Simulation summary

Ge1 Si3 Ti4 Zr4 in I4mm, tetragonal by r2SCAN+D3(BJ) → mean density of states in a window of roughly ±0.4 eV centred on E_F 0.765 states/eV per atom, excess enthalpy over a mechanical mixture of P4/nmm ZrTiSi and P4/nmm ZrTiGe -0.021 meV atom⁻¹
Al2 Nb1 Ti2 W1 in I4mm, tetragonal by r2SCAN-L → mean density of states in a window of roughly ±0.4 eV centred on E_F 0.708 states/eV per atom, excess enthalpy over a mechanical mixture of P4/mmm Ti3WAl2 and P4/mmm Nb3WAl2 -4.721 meV atom⁻¹
C6 Si5 W1 in P3m1, trigonal by GFN1-xTB (tight binding) → mean density of states in a window of roughly ±0.4 eV centred on E_F 0.208 states/eV per atom, Voigt–Reuss–Hill shear modulus 109.7 GPa, VRH Young's modulus 277.1 GPa, elastic stiffness coefficient c11 345.0 GPa, elastic stiffness coefficient c12 122.7 GPa, elastic stiffness coefficient c13 102.2 GPa
La3P2S in C2/m by BEEF-vdW → mean density of states in a window of roughly ±0.4 eV centred on E_F 0.365 states/eV per atom
In3B4P4As3 in R3m by r2SCAN → mean density of states in a window of roughly ±0.4 eV centred on E_F 0.172 states/eV per atom
Hf1 Ru2 Sb2 Zr1 in P-4m2, tetragonal by HSEsol → mean density of states in a window of roughly ±0.4 eV centred on E_F 0.897 states/eV per atom, largest normal-mode wavenumber at the simulation cell's Brillouin-zone center 212.6 cm-1
Au1 Pt4 in C2/m, monoclinic by r2SCAN → mean density of states in a window of roughly ±0.4 eV centred on E_F 1.204 states/eV per atom, largest normal-mode wavenumber at the simulation cell's Brillouin-zone center 186.1 cm-1
PtAu2Hg in Cmm2 by PBEsol → mean density of states in a window of roughly ±0.4 eV centred on E_F 0.329 states/eV per atom, largest normal-mode wavenumber at the simulation cell's Brillouin-zone center 155.5 cm-1